Simulation summary

compound, symmetry, method, strength of the strongest infrared line [km/mol per formula unit], strength per volume of all the infrared lines [km/mol per Å³], share of the strongest infrared line in the strength of all [%], "highest vibration at Γ, without the longitudinal shift [cm⁻¹]"
ZnCu2SiTe2Se2, #5, r2SCAN, 291, 6.90, 22, 378
Al2Ag2Te3Se, #5, r2SCAN+rVV10, 575, 7.93, 32, 344